Computed values

We ran r²SCAN-L on Hf4N3 [R-3m] and found that its density of states within about 0.2 eV of the Fermi level is 0.330 states/eV per atom.